transition-state theory on r2SCAN+rVV10 gives a V monomer on Cu(100) (remark: this method missed its lab check on barriers; the prefactor is assumed, and may be tenfold off) a per-path rate constant for adatom exchange with a surface atom at 25 °C of 0.00021 s⁻¹, a per-path rate constant for adatom exchange with a surface atom at 100 °C of 0.38 s⁻¹, a per-path rate constant for adatom exchange with a surface atom at 250 °C of 1900 s⁻¹ and a per-path rate constant for adatom exchange with a surface atom at 400 °C of 220000 s⁻¹.

transition-state theory on RPBE predicts that a lone Co adatom on the Bi-alloyed Al(111) surface, with Bi in 25% of top-layer sites (remark: not checked against measurements; the adatom is metastable, as it's lower once it enters or rearranges the surface; the adatom is partly embedded, or the surface buckles under it; the added element's arrangement is assumed; the prefactor is assumed, and may be tenfold off) has a per-path rate constant for adatom exchange with a surface atom at 25 °C of 4.6e+10 s⁻¹ and a per-path rate constant for adatom exchange with a surface atom at 100 °C of 1.5e+11 s⁻¹.